Simulation summary

With WC, we obtain for AsNbPTa (Imm2) a density of states within about 0.2 eV of the Fermi level of 0.171 states/eV per atom.